Computed values

Task: estimate the MACE-MPA-0 (machine-learned potential) result for ordered Hf0.5Zr0.5V5 (space group No. 12) (-0.8% biaxial strain in the (001) plane) (remark: without LO-TO splitting).
Answer: highest-frequency Γ mode without LO–TO splitting 251 cm-1

Q: What does PBEsol+D4 give for AlAs (-1% biaxial strain in the (111) plane)?
A: The strain energy is 2.315 meV/atom and the average in-plane stress (tensile positive) is -1.672 GPa.